First-principles data

wurtzite Zn0.67Mg0.33O with Sc on 12.5% of the cation sites and compensating vacancies on 6.25% of the cation sites, stress-free, one quasi-random Zn23Mg16Sc6O48 cell; hybrid DFT (HSE06) (remark: not checked against measurements; functionals disagree widely); thickness-mode electromechanical coupling coefficient kt²: 27.8 %
wurtzite ZnO with yttrium substituted on 12.5% of cation sites and a compensating cation-vacancy concentration of 6.25% of cation sites, zero pressure, one Zn39Y6O48 SQS; r²SCAN+rVV10 (remark: not checked against measurements); thickness-mode electromechanical coupling coefficient kt²: 11.8 %
wurtzite ZnS containing 41.7 at.% magnesium relative to total cations, zero pressure, one Zn28Mg20S48 SQS; hybrid DFT (HSE06) (remark: not checked against measurements); thickness-mode electromechanical coupling coefficient kt²: 1.6 %
wurtzite ZnO containing 50 at.% calcium relative to total cations, zero pressure, one Zn24Ca24O48 SQS; hybrid DFT (HSE06) (remark: not checked against measurements); thickness-mode electromechanical coupling coefficient kt²: 38.3 %
wurtzite GaN with Li on 4.17% of the cation sites and Ta on 4.17% of the cation sites, stress-free, one quasi-random Ga44Li2Ta2N48 cell; DFT (LDA) (remark: not checked against measurements); thickness-mode electromechanical coupling coefficient kt²: 2.2 %
wurtzite ZnO with Zr on 2.08% of the cation sites and compensating vacancies on 2.08% of the cation sites, stress-free, one quasi-random Zn46ZrO48 cell; r²SCAN+rVV10 (remark: not checked against measurements); thickness-mode electromechanical coupling coefficient kt²: 9.8 %
wurtzite polymorph of GaN with P substituting for 2.08 of every 100 anions, σ = 0, Ga48PN47 supercell; DFT (LDA) (remark: not checked against measurements); thickness-mode electromechanical coupling coefficient kt²: 1.5 %
wurtzite ZnS with Cd on 4.17% of the cation sites, stress-free, one quasi-random Zn46Cd2S48 cell; hybrid DFT (HSE06) (remark: not checked against measurements); thickness-mode electromechanical coupling coefficient kt²: 0.3 %